Simulation summary

* ordered Sn0.75Si0.25O2 (space group R-3), +1% biaxial strain in the (0001) plane: PBE calculated energy band gap 1.2 eV